Mo17NiS36 [Amm2] by HSE06+D3 (remark: the magnetic order is undecided) => net magnetic moment μ 0.07 Bohr magnetons per atom